The reaction O-H* + P(NMe2)3 → O-P(NMe2)2* + HNMe2 (first ligand exchange) on hydroxylated α-Al2O3 (0001) with a bridging OH density of 15.3 nm⁻² (1.37 nm² cell) was studied in rev-vdW-DF2//r2SCAN+rVV10 (remark: not checked against measurements), where its reactant adsorption energy (negative if bound) equals -0.76 eV, its net energy change from isolated reactants to isolated products equals -0.41 eV, its reaction energy ΔE_r before product desorption, referenced to the separated reactants equals -0.93 eV and its energy cost of releasing the product molecule from the surface into the gas phase equals 0.51 eV.

The etch step (*O)ZrF3 + H2O(g) → *OH + ZrF3(OH)(g) (H2O breaking the last Zr-O back bond; once the site has reacted with 2 HF; Zr in place of the reacting Si atom; the site also has a dative bond to *OH) on α-cristobalite SiO2(101) with 4.9 single silanols per nm² (1.63 nm² cell) was studied in HSE06-D3(BJ)//r2SCAN+rVV10 (remark: not checked against measurements), where its reactant adsorption energy (negative if bound) equals -0.87 eV, its net energy change from isolated reactants to isolated products equals 1.43 eV, its overall reaction energy at the best site identified (reactants and products both separated) equals 1.33 eV, its reaction energy before product desorption (relative to isolated reactants) equals -0.23 eV and its energy required to desorb the volatile reaction product equals 1.66 eV.

The etch step (*N)2HfF2 + HF(g) → (*N)HfF3 + *NH (HF breaking the Hf-N back bond; once the site has reacted with 1 HF; Hf in place of the reacting Si atom; the site also has a dative bond to *NH; the site also has a dative bond to *NH2) on (0001) face of beta-Si3N4 carrying 6.0 NH2 and 6.0 NH groups per square nanometer (1.50 nm² cell) was studied in HSE06-D3(BJ)//r2SCAN+rVV10 (remark: not checked against measurements), where its reactant adsorption energy (negative if bound) equals -0.73 eV.

The reaction NH3 → NH2* + H* (dissociative adsorption) on clean Nb(110) (1.23 nm² cell) was studied in rev-vdW-DF2//r2SCAN+rVV10 (remark: not checked against measurements), where its adsorption energy before reaction (negative if bound) equals -0.98 eV and its energy of reaction, from isolated reactants to product equals -2.23 eV.

The reaction O-GaEt2* + O3 → O-GaEt(OOOEt)* (oxidant's insertion; following O-H* + GaEt3 → O-GaEt2* + C2H6; the grafted Ga is bonded to one O and one OH of the surface) on OH-terminated β-Ga2O3(010) with 5.8 terminal OH/nm² plus 5.8 bridging OH/nm² (1.37 nm² cell) was studied in RPBE//r2SCAN+rVV10 (remark: not checked against measurements; an electron probably moves on adsorption; its electronic state is in doubt; the surface has already gained unpaired spins), where its adsorption energy before reaction (negative if bound) equals -0.34 eV.

The etch step I(g) → I (on its neighbour Si), with the surface's Si-Si (the named bond) parted, and Si-H formed (the first reaction of I• near the Si-Si dimer bond of (*Si)2(*SiH)SiI) on Si(100)-(2×1), with one H on each dimer atom (1.18 nm² cell) was studied in rev-vdW-DF2//r2SCAN+rVV10 (remark: not checked against measurements; the gas has taken charge in one state, which semilocal DFT tends to put too low; without the halogen atom's spin-orbit coupling), where its adsorption energy before reaction (negative if bound) equals -0.75 eV.

The reaction ZnEt2 → ZnEt* + Et* (dissociative adsorption) on monolayer h-BN (1.35 nm² cell) was studied in rev-vdW-DF2//r2SCAN+rVV10 (remark: not checked against measurements), where its reactant adsorption energy (negative if bound) equals -0.46 eV and its reaction energy ΔE_r with respect to the isolated reactants equals 0.86 eV.

The etch step (*Ge)3Ge(OCH3) + HCl(g) → (*Ge)2GeCl(OCH3) + *GeH (HCl breaking the Ge-Ge back bond) on Ge(111), with one H on each top Ge atom (1.25 nm² cell) was studied in HSE06-D3(BJ)//r2SCAN+rVV10 (remark: not checked against measurements), where its adsorption energy before reaction (negative if bound) equals -0.47 eV and its reaction energy referenced to the separated reactants equals 0.24 eV.

The etch step SF4(g) → F (on 1 Zr) + SF3 (on 1 O and 2 Zr) (SF4 breaking its S-F bond) on pristine monoclinic ZrO2(-111) (1.33 nm² cell) was studied in HSE06-D3(BJ)//r2SCAN+rVV10 (remark: not checked against measurements), where its reactant adsorption energy (negative if bound) equals -0.78 eV and its ΔE_rxn from isolated reactants to product equals -3.00 eV.

Within ωB97M-V//r2SCAN+rVV10 with a CCSD(T) cluster correction, the reaction O-H* + AlMe3 → O-AlMe2* + CH4 (first ligand exchange) on Si0.5Ge0.5(100) with dimer Si sites terminated by OH and dimer Ge sites by H, in a side-to-side alternating pattern along the row (1.22 nm² cell) (remark: not checked against measurements; one random arrangement of the alloy) is found to have an adsorption energy before reaction (negative if bound) of -1.45 eV, an E(separated products) − E(separated reactants) of -2.21 eV, an energy of the adsorbed products relative to the separated reactants, before desorption of -2.35 eV and an E_des (product) of 0.15 eV.

The reaction O-H* + WF6 → O-WF5* + HF (first ligand exchange) on 4H-SiC(0001), with one OH on each top Si atom (0.98 nm² cell) was studied in r2SCAN+rVV10 (remark: not checked against measurements; on the hexagonally stacked one of this polytype's two terraces; that state lies past the path's highest saddle), where its adsorption energy before reaction (negative if bound) equals -0.32 eV.

Within r2SCAN+rVV10, the reaction PH3(g) + Cl* → PH2* + HCl(g) (exchange with a surface group; the molecule's H atom bonds to the surface group's Cl atom, and the rest of the molecule stays on the surface) at a surface Ga atom at the trench's edge on β2 phase of the otherwise clean GaAs(001)-(2×4) surface (a neighbouring As bears H, 2.55 nm² cell) (remark: not checked against measurements) is found to have an adsorption energy before reaction (negative if bound) of -0.97 eV, an E(separated products) − E(separated reactants) of 1.29 eV, a ΔE_rxn from the separated reactants to the separated products, at the most favourable site found of 0.66 eV, an energy of the adsorbed products relative to the separated reactants, before desorption of 0.72 eV and an E_des (product) of 0.57 eV.